Computed values

Formula & Space group & Case & Functional & Remark & γ_surf [J/m2] & measured \\
\hline
HfTiSi4 & Amm2 & (010) surface, 3.6 Å film & PBE & - & 1.93 & - \\
ordered Ge0.5Si0.5O2 & P21/c, monoclinic & (0 1 0) slab, 10.9 Å slab & rigid-ion Morse (force field) & - & 1.88 & - \\
ordered CuGa0.5Al0.5O2 & P-3m1, trigonal & (10-10) slab, 10.1 Å slab & r2SCAN & doubtful: it includes the strain energy of another functional's geometry & 1.01 & - \\
Bi4AsTe4I & C2/m & (010) surface, 4.3 Å film & PBE & - & 0.18 & - \\
HfO2 & P42/nmc & (100) surface, 3.6 Å film & PBEsol & - & 1.03 & - \\
BaMgC2O6 & R-3m & (11-20) surface, 10.2 Å film & PBE & - & 0.70 & - \\
elemental potassium & Im-3m, cubic & (1 1 0) slab, 14.8 Å slab & r2SCAN & doubtful: it includes the strain energy of another functional's geometry & 0.11 & K (bcc, Im-3m): mean surface energy = 0.149 J/m² \\
L21 SnNi2Mg & - & (1 1 0) slab, 6.6 Å slab & MACE-MPA-0 (machine-learned potential) & - & 1.02 & - \\
Ti2CN & R-3m, rhombohedral & (11-20) slab, 9.0 Å slab & PBEsol & - & 3.50 & - \\
Al2Cu2Pt & C2/m, monoclinic & (0 0 1) slab, 17.8 Å slab & PBEsol & doubtful: it includes the strain energy of another functional's geometry & 1.65 & - \\
TiZrCN & P4/mmm & (110) surface, 9.0 Å film & r2SCAN+rVV10 & doubtful: it includes the strain energy of another functional's geometry & 1.57 & - \\
fcc elemental ruthenium & - & (0 0 1) slab, 9.4 Å slab & EAM (force field) & - & 2.87 & - \\
Ge5STe4 & Cm & (010) surface, 4.2 Å film & PET-MAD-S 1.6 (machine-learned potential) & - & 0.21 & - \\
NiCoGe2 & Pmc21, orthorhombic & (0 1 0) slab, 5.9 Å slab & LDA & doubtful: it includes the strain energy of another functional's geometry & 2.26 & - \\
ordered LiTa0.5Nb0.5O3 & R-3, rhombohedral & (11-20) slab, 5.2 Å slab & vdW-DF-C09 & doubtful: it includes the strain energy of another functional's geometry & 1.29 & - \\
orthorhombic ruthenium diboride & - & (1 0 0) slab, 5.7 Å slab & LDA & doubtful: it includes the strain energy of another functional's geometry & 2.96 & - \\
NbCo3 & P63/mmc & (0001) surface, 8.3 Å film & PBE & - & 2.64 & - \\
Al2CTe & R3m, rhombohedral & (11-20) slab, 5.5 Å slab & PBEsol & doubtful: it includes the strain energy of another functional's geometry & 0.82 & - \\
Ag2Sc & I4/mmm, tetragonal & (1 0 0) slab, 3.6 Å slab & PBE & - & 1.31 & - \\
ordered ZnSe0.2Te0.8 & R3m, rhombohedral & (11-20) slab, 8.5 Å slab & Stillinger-Weber (force field) & - & 0.73 & - \\
Al2NP & P3m1, trigonal & (11-20) slab, 5.2 Å slab & PBEsol & - & 0.81 & - \\
ordered Ga0.8Al0.2P & I-4m2, tetragonal & (1 0 0) slab, 5.8 Å slab & r2SCAN & doubtful: it includes the strain energy of another functional's geometry & 1.00 & - \\
In2PAs & R3m & (11-20) surface, 8.6 Å film & PET-OMat-S+D3(BJ) (machine-learned potential) & - & 0.70 & - \\
YSc2AlN4 & R3m & (11-20) surface, 8.0 Å film & PBE & - & 2.14 & - \\
InGaPAs & R3m & (11-20) surface, 8.3 Å film & PBE & - & 0.49 & - \\
titanium(IV) oxide(B) & C2/m, monoclinic & (1 0 0) slab, 11.6 Å slab & vdW-DF-cx & doubtful: it includes the strain energy of another functional's geometry & 1.73 & TiO2 (rutile, P42/mnm): mean surface energy = 2.2 J/m² (anhydrous surface) \\
ordered PtGe0.5Si0.5 & P21/m, monoclinic & (0 1 0) slab, 7.3 Å slab & PBE & doubtful: it includes the strain energy of another functional's geometry & 1.26 & - \\
cubic rubidium tetrahydridoborate & F-43m, cubic & (0 0 1) slab, 10.4 Å slab & PBEsol & - & 0.12 & - \\
LaAu & Cmcm & (010) surface, 11.4 Å film & revPBE & - & 0.85 & - \\
ordered PbS0.2Se0.4Te0.4 & R3m, rhombohedral & (11-20) slab, 6.6 Å slab & vdW-DF-C09 & doubtful: it includes the strain energy of another functional's geometry & 0.67 & - \\
Cu3Au-type InLa3 & - & (1 1 1) slab, 14.7 Å slab & PBE & - & 0.72 & - \\
Al2SiO5 & Cmcm & (001) surface, 4.5 Å film & PBEsol & - & 1.92 & - \\